Simulation summary

amorphous indium gallium oxide with an atomic In:Ga ratio of 1:5, Ga atom (bonded to 4 O; 3.62 Å from the defect) at an O vacancy (charge +2; the missing O was bonded to 3 Ga; nearest metals Ga at 2.0 Å, Ga at 2.0 Å, Ga at 2.3 Å, Ga at 2.8 Å and Ga at 3.0 Å) by r²SCAN (remark: not checked against measurements; a learned potential made the glass; without the cell's charged background, about 0.2 eV higher per unit of positive charge; with the core hole its sign may differ) → initial-state Ga 1s binding energy relative to the average for gallium in the defect-free film 0.13 eV, change in the atom's initial-state Ga 1s binding energy on introducing the defect 0.06 eV
monoclinic hafnium(IV) oxide, Mg–Ti defect pair (Mg<sub>Hf</sub>–Ti<sub>Hf</sub>), total magnetic moment 0 μB for q = -2 and 1 μB for q = -3 by HISS (remark: the pair isn't bound at some charges; the host also self-traps holes; such barriers missed their lab check, and real ones can be far lower) → ΔE<sub>b</sub> for h⁺ capture (Marcus), initial charge state -3 2.43 eV
α-Al2O3 (space group R-3c), C on O's site next to C on O's site, charge 0, C1 symmetry, local vibrational mode: the only one, mainly a stretch of C-C by HSE06 at r2SCAN's lattice (remark: its lab check passed, but had no case like this) → vibrational frequency in the harmonic approximation 1233 cm⁻¹
cubic Y2O3 (space group Ia-3), interstitial H next to interstitial H, charge 0, C1 symmetry, local vibrational mode: the 2nd highest of 6 by RPBE at r2SCAN's lattice (remark: the structure may be metastable in r2SCAN) → vibrational frequency in the harmonic approximation 1208 cm⁻¹